Calculated properties

[r²SCAN] 4H-SiC, boron–chlorine defect pair (B_C–Cl_C), most stable geometry for each charge state (remark: not checked against measurements): Ω_rel at q = 0 = 16.8 Å^3, formation energy sensitivity to equibiaxial tensile strain in the (001) plane for the defect with charge 0, ∂E_form/∂ε = -470 meV/%, strain derivative of the defect formation energy for uniaxial stress along [100] (tensile strain positive), charge state 0, minimum over defect orientations = -202 meV/%, maximum ∂E_form/∂ε over orientations, uniaxial tension along [100] with lateral relaxation, charge state 0 = -161 meV/%